Computed values

Zr2Sn2FeCo (No. 90); PET-OMat-S (machine-learned potential); elastic constant C44 58.47 GPa; Poisson's ratio (Hill average) 0.261; longitudinal speed of sound in a polycrystal 4.874 km/s; transverse speed of sound in a polycrystal 2.772 km/s; elastic Debye temperature 349.0 K
La2Ir3CuGa4 (No. 115); r²SCAN; volume 18.8 Å³ per atom
KInP2S7 (C2), at 1 GPa; r2SCANh; calculated band gap 3.18 eV
β-carborundum, ε_biax = +2% in the (111) plane; GGA-PBEsol; hole mass (harmonic mean over directions) 0.508 m_e; energy relative to the unstrained cell 14.27 meV/atom; mean in-plane stress, positive in tension 10.91 GPa; vs expt.: unstrained SiC (3C, F-43m): hole mass 0.45 m_e
Al2In6P2Sb5As (Cm); M06-SX; calculated band gap 0.71 eV
ordered Ta0.25Nb0.75Fe2 (No. 160), non-spin-polarized; mBEEF; density of states within about 0.4 eV of the Fermi level 1.515 states/eV per atom
ZnGa2SnN4 (No. 6); RPA@r2SCAN; formation energy -0.31 eV per atom
MgHg3S3Te (P3m1); PET-OMat-S (machine-learned potential); elastic constant C44 13.64 GPa; Poisson's ratio (Hill average) 0.349; longitudinal speed of sound in a polycrystal 3.194 km/s; transverse speed of sound in a polycrystal 1.540 km/s; elastic Debye temperature 169.2 K
Cs2SnCl4I2 (I4/mmm); r²SCAN; calculated band gap 1.70 eV
rhombohedral Lu6MoO12, uniaxial [0001] strain of -2%; r²SCAN; mean transverse strain 0.519 %
RbGeO (No. 139), under 3 GPa; vdW-DF2; density of states within about 0.2 eV of the Fermi level 0.227 states/eV per atom
In4Al2N3As3 (P3m1), at 6 GPa; r²SCAN; lattice constant a 3.700 Å; lattice constant c 18.72 Å; density 5.834 g/cm³; mean distance to the nearest neighbour 2.183 Å; shortest distance from N to its first shell of neighbours 1.830 Å; longest distance from N to its first shell of neighbours 2.214 Å
MoW2Se3Te3 (No. 156), under 4 GPa; r2SCAN+rVV10; volume 21.6 Å³ per atom
URhSn5 (P4/mmm); GGA-PBEsol; magnetic moment 0.33 μB per atom
MgSnP2O8 (No. 12); HSE; calculated band gap 5.06 eV
RhCu2Al3 (P-3m1); PET-OMat-S (machine-learned potential); formation energy -0.51 eV per atom
B2AsN (No. 115); HSE; elastic Debye temperature 954.8 K
Ti4IrCo (No. 123), sheared by +2.4% between the [100] and [001] axes; r²SCAN (remark: doubtful); magnetic moment 0.08 μB per atom
TiVCr2N4 (No. 25); HSE (remark: doubtful); calculated band gap 0.00 eV
TiRhCoGe (No. 160), ε_biax = -1.6% in the (0001) plane; PBEsol+DMFT; calculated band gap 0.00 eV
NbV5 (No. 164), uniaxial [0001] strain of -1%; MACE-MPA-0 (machine-learned potential); energy relative to the unstrained cell 0.252 meV/atom; uniaxial stress, positive in tension -0.534 GPa
Co3Pt7 (No. 12); MACE-MPA-0 (machine-learned potential); lowest optical phonon at the zone centre (negative if imaginary) 66.50 cm⁻¹
ullmannite-type IrBiSe, uniaxial [111] strain of -1.6%; MS1; hole mass (harmonic mean over directions) 0.334 m_e
HfNi7 (No. 187); r²SCAN; density of states within about 0.2 eV of the Fermi level 1.317 states/eV per atom; spin polarisation near the Fermi level -72.96 %; shear modulus (Hill average) 62.71 GPa; Young's modulus (Hill average) 170.3 GPa; elastic constant C11 286.4 GPa; elastic constant C12 166.6 GPa
C2H2Cl4 (No. 14); rVV10; volume 17.3 Å³ per atom
MgV2O4 (No. 63), AFM stacking of FM (010) layers; HSE12s (remark: doubtful); calculated smallest direct gap 3.271 eV
RbCrF3 (C2/m); GGA-PBEsol; volume 17.7 Å³ per atom
Ca2Co6As5 (No. 139); GGA-PBE; magnetic moment 0.08 μB per atom
SrCu2GeS4 (No. 121); TM; formation energy -0.80 eV per atom
PbGa2Se2Te2 (No. 66); SCAN+rVV10; electron effective mass 0.24 electron masses
Ge3Si3C2 (Pmm2), -3.6% uniaxial strain along [001], other dimensions held; r²SCAN; onset of strong absorption (10 per μm) 2.330 eV; reflectance at 589 nm 34.13 %; refractive index at 589 nm 3.777; extinction coefficient at 589 nm 0.342; refractive index at 193 nm 1.573; extinction coefficient at 193 nm 3.198
CdSnTe2 (No. 123), constrained to the PbSnTe2 lattice; r²SCAN; bulk modulus 27 GPa